Computed values

Al2CV3 (P4132) by GGA-PBE → volume 12.4 Å³/atom
PtPd2Ni3Si3 (Pm) by optB88-vdW → density of states within about 0.2 eV of the Fermi level 0.246 states/eV per atom